Crystal & Symmetry & Case & Theory & Magnetic moment [μB per atom] \\
\hline
Co & Fm-3m & (111) surface, 22.0 Å film & LDA (VWN) & 1.59 \\
BiSbScFeO6 & #146 & - & DFT (LDA) & 0.50 \\
Fe2CoNi & #123 & (110) facet, 4.1 Å thick film & DFT (PBE) & 2.06 \\
α-Fe & - & (111) facet, 4.9 Å thick film & DFT (PBEsol) & 2.71 \\